First-principles data

4H-SiC, V(Si)–F(i) pair, 4H phase, S = 3/2 center at the Si h site, net charge 0 e, local symmetry close to Cs by HSE06 (remark: such values missed their lab check; a state with opposed spins is lower; not HSE06's ground state; not corrected for spin contamination; values under 150 MHz may be the supercell's) -> ZFS parameter D (spin-spin only) 1307 MHz, magnitude of the transverse zero-field splitting from dipolar spin-spin coupling alone 12 MHz
S substituting for Al at the Σ7 (321)[-111] symmetric tilt grain boundary in CsCl-type NiAl, 1.09 solute atoms per nm² by PBEsol (remark: not checked against measurements) -> energy of segregation from the same kind of site in bulk NiAl to the most stable site (negative if bound) -1.02 eV
gaseous Cd(OH)2, name: dihydroxocadmium by ωB97M-V//ωB97X-D3(BJ) -> Cd 5s contribution to the orbital occupied by the extra electron at the optimized anion geometry 52 %, O 2p contribution to the orbital occupied by the extra electron at the optimized anion geometry 19 %, proportion of the additional electron's orbital in the relaxed negative ion not described by the free atoms' occupied shells 25 %, r_rms (added-electron orbital, anion at its optimized geometry) 2.3 Å
gaseous [CoCl2]2 by ωB97M-V//PBE0-D3(BJ) (remark: spin-contaminated; a ground state's spin is unsure) -> multiplicity of the most stable spin state 1
hexagonal GaN, Sc(Ga)–H(i) pair, charge -1, Cs symmetry, local vibrational mode: the 2nd highest of 4 by RPBE at r²SCAN's lattice -> harmonic vibrational frequency 1336 cm^-1
electron-attachment-induced SH loss from gas-phase Al(SH)2 giving Al(SH)⁻ by r²SCAN-D4//ωB97X-D3(BJ) (remark: not checked against measurements) -> thermochemical reaction threshold ΔE(0 K) 2.06 eV
AlN (wurtzite), Ca content 16.7% and Zr content 16.7% of cation sites, 0 GPa, one Al32Ca8Zr8N48 quasirandom supercell, spatially uniform +P to −P switching through P6_3/mmc by r2SCAN (remark: the same calculation in r2SCAN+rVV10 missed its lab check; real films switch at far lower fields) -> Ec,int from the path's maximum slope, forward direction 21.7 MV/cm, intrinsic coercive field from max. dE/dP along the path, backward switching 20.7 MV/cm
antipolar orthorhombic (Pbca) Hf0.5Zr0.5O2 with Al on 18.8% of the cation sites and compensating vacancies on 4.69% of the O sites, stress-free, one quasi-random Hf13Zr13Al6O61 cell by r2SCAN (remark: not checked against measurements) -> calculated energy band gap (counting any defect levels) 4.08 eV
α-Al2O3, point defect Sb(Al), direction-averaged, at a neutral defect density of 1e20 cm^-3 by PBEsol (partly with r²SCAN force constants) + T-matrix and Boltzmann transport (remark: the same calculation in r2SCAN missed its lab check; may not be converged in the phonon mesh) -> lattice thermal conductivity reduction at 300 K 31 %, added lattice thermal resistivity Δ(1/κL) at 300 K 13 m K/kW
Si (Fd-3m) with Bi on 3.12% of the Si sites (1.5×10²¹ cm⁻³), periodic array of neutral dopants, at the undoped r2SCAN lattice, no spin-orbit coupling by HSE06 on r²SCAN geometries (remark: not checked against measurements) -> Fermi energy EF above the conduction-band minimum (CBM) 0.402 eV
Ag (space group Fm-3m), (111) cleavage with Cu replacing Ag atoms at the fracture plane, copper sheet concentration 3.42/nm², equivalent to 1 in every 4 primitive planar cells, neutral supercell, split at an interlayer distance of 2.37 Å by RPBE on rescaled r²SCAN geometries (remark: not checked against measurements) -> change in unrelaxed cleavage energy per Cu atom with respect to the pristine crystal 0.19 eV, maximum traction under rigid separation (estimated at the r2SCAN peak-traction opening) 9.44 GPa, relative change in cohesive strength vs. the pure crystal (estimated at the r2SCAN peak-stress separation) 8.3 %
(0001)-oriented alpha-quartz SiO2 substrate with 9.7 geminal surface hydroxyls per nm², ordered monolayer of the aminosilane C12H29NSi (O-H* + R-SiMe2(NMe2) → O-SiMe2R* + HNMe2, R = octyl) by rev-vdW-DF2 (remark: this kind of calculation missed its lab check) -> surface density that minimises the energy per adsorbed molecule (1.95, 2.44 and 3.25 compared) 1.95 molecules/nm²
In-Ga-Zn oxide (amorphous, 1:3:2 metal atomic ratio), 24 Zn atoms, pristine, quenched model 2 by r2SCAN (remark: not checked against measurements; a learned potential made the glass) -> average initial-state Zn 1s binding energy shift of the 19 atoms coordinated by 4 O, relative to the average over all Zn atoms 0.06 eV, average initial-state Zn 1s binding energy shift of the 4 atoms coordinated by 5 O, relative to the average over all Zn atoms -0.17 eV
amorphous In-Ga-Zn oxide (In:Ga:Zn = 4:1:1), In atom (bonded to 5 O; 3.57 Å from the defect) at interstitial H (charge -1; as H on metal; nearest metals In at 1.8 Å, In at 2.0 Å, In at 2.4 Å, In at 3.2 Å and In at 3.6 Å) by LAK on r²SCAN geometries (remark: such values missed their lab check, which had only other elements; a learned potential made the glass; the structure isn't a minimum in HSE06; usually not the lowest form at this charge; includes a lasting rearrangement of the glass) -> ¹¹⁵In quadrupolar coupling constant C_Q 198 MHz
VAl3 (space group I4/mmm), vacancies created by randomly removing V atoms, tetragonal D022, V-site defect fraction 25%, equivalent to 6.2 in every 100 lattice sites by LDA on PBEsol geometries -> density of states at the Fermi level 0.35 states/(eV atom)
solid Sn(tBu)2(C5H4NSe)2 (C5H4NSe has SMILES [Se-]c1ccccn1), molecular crystal, space group C2, 1 formula unit per primitive cell by rev-vdW-DF2 -> mass density 1.828 g cm⁻³, lattice constant along the unique axis 7.208 Å, frequency of the lowest optical mode at the Γ point 32 cm^-1
interstitial H in amorphous In-Ga-Zn-O with an In:Ga:Zn atomic ratio of 3:1:1, EF − E_CBM = 0, Δμ = 0 with respect to ½H2 by HISS (remark: a learned potential made the glass; not checked against measurements) -> standard deviation of the formation energy over sites, charge state +1 0.25 eV, site-to-site standard deviation of the defect formation energy (q = -1, hydride only for q = -1) 0.28 eV
substitutional F at a lattice site 4.0 Å below the stepped Mo(321) surface, F shifts off the site during geometry optimization by BEEF-vdW on rescaled rev-vdW-DF2 geometries (remark: the same calculation in rev-vdW-DF2 missed its lab check on pure metals) -> E_sub (F from HF(g) − ½H2(g), Mo to Mo(s)) 3.82 eV
bare (010) surface of NiSi (space group Pnma, b < a and b < c), reacted SiBr4 (split into Br3Si (on Ni and Si) and Br (on Si)), adsorbed at a surface density of 0.89 × 10¹⁴ per cm² by r²SCAN on r²SCAN+rVV10 geometries (remark: the thin slab distorts; the surface is metastable, as it has a lower form; other products may be lower) -> WF after adsorption 4.87 eV
the gas-phase dissociative ionization e⁻ + HNEt2 → CH3CH2NHCH2 + CH3⁺ + 2 e⁻, parent molecule: diethylamine by r²SCAN-D4//ωB97X-D3(BJ) -> thermochemical reaction threshold ΔE(0 K) 13.27 eV
RuO2 (space group P4_2/mnm), hydrogen diffusing interstitially, at the top of the highest barrier on the 3D diffusion pathway, 1 O neighboring H by r2SCAN (remark: run without spin, though r2SCAN would give the crystal moments; rough, from a coarse k-mesh) -> defect relaxation volume 4.2 Å³
amorphous oxide of Ga and Zn in the atomic ratio 1:1, O atom (bonded to 1 Ga and 2 Zn at 1.81 to 1.92 Å), pristine, quenched model 2 by r²SCAN with semicore states (remark: such values missed their lab check; a learned potential made the glass; the sign means little, as η is near 1) -> C_Q(¹⁷O) 4.44 MHz
the gas-phase dissociation IrMe⁺ → Ir + CH3⁺ by ωB97M-V//ωB97X-D3(BJ) (remark: not checked against measurements) -> ΔE_diss(0 K) 4.29 eV
the asymmetric 40.5° grain boundary (5 -14 3)/(-5 -13 6) (Σ23) in bcc Ta by LAK + Landauer transport (remark: the same calculation in r2SCAN missed its lab check) -> AR 0.974 fΩ m², mean electron reflection probability for incidence from the (5 -14 3) grain 62.0 %, mean electron reflection probability for incidence from the (-5 -13 6) grain 61.5 %, area-normalised Landauer conductance, G/A 0.6340 ×10¹⁵ S/m²